α-cristobalite SiO2(101) with 4.9 single silanols per nm², band of the symmetric C-H stretch of CH3 bonded to C (6 modes per cell) at the reacting site after the step O-H* + Hf(NEt2)4 → O-Hf(NEt2)3* + HNEt2, 1.6 nm² cell by GGA-PBEsol (remark: the product may have lower forms) → average length of the stretching bonds 1.104 Å